First-principles data

- InGe2 in C2/m, #12: r2SCAN meta-GGA atomic volume 21.4 Å³/atom
- ordered AuGaTe1.5Se0.5 in C2, #5, -1.2% biaxial strain in the (001) plane: r2SCAN meta-GGA lattice constant a 13.29 Å, b-axis lattice constant 6.119 Å, c 6.237 Å, density 7.291 g/cm³, average nearest-neighbor distance 2.570 Å, shortest Te–neighbor distance in the first coordination shell 2.629 Å
- Sr2IrRuFe2Si4 in C222: DFT-LDA (remark: doubtful: it includes the strain energy of another functional's geometry) formation energy -0.62 eV/atom
- 2H-CuAlO2 in P63/mmc: PBEsol+DMFT maximum long-time d-shell magnetic moment in the paramagnetic phase 0.004 μ_B, largest instantaneous d-electron local moment 0.365 μ_B
- ordered Sr0.5Ca0.5IrFeGe2 in C222, #21: r2SCAN meta-GGA density 8.335 g/cm³, average nearest-neighbor distance 2.606 Å, lattice constant a 5.796 Å, b-axis lattice constant 10.79 Å, c 5.823 Å, average distance from Ca to its 16 nearest neighbors 3.288 Å
- Bi4P2Se3 in P-3m1: DFT-LDA (remark: without LO-TO splitting) highest optical phonon frequency at Γ 258 cm⁻¹
- Ta3P5 in Cmcm, +3% biaxial strain in the (010) plane, other dimensions held: TM density of states N(E) averaged over approximately EF ± 0.4 eV 0.539 states/eV per atom, strain-induced change in total energy 17.23 meV atom⁻¹, average in-plane stress (tensile positive) 4.897 GPa
- HgZn5S6 in C222, #21: DFT (PBEsol) directional harmonic mean hole mass ⟨1/mh*⟩⁻¹ 0.362 m0, G_Hill 30.24 GPa, Young's modulus (Voigt–Reuss–Hill average) 80.02 GPa, Poisson's ratio (Hill) 0.323, polycrystalline longitudinal sound velocity 4.834 km/s
- Li2GaF5 in P4/mmm, #123: DFT (PBEsol) (remark: doubtful) directional harmonic mean hole mass ⟨1/mh*⟩⁻¹ 2.770 m0
- WPt2 in Immm, at 12 GPa: DFT (PBEsol) calculated band-gap energy 0.00 eV
- Ti2WC2Si in P-6m2, #187: DFT-LDA calculated band-gap energy 0.00 eV
- SrNaN in I4mm: DFT (PBEsol) (remark: without LO-TO splitting) highest optical phonon frequency at Γ 346 cm⁻¹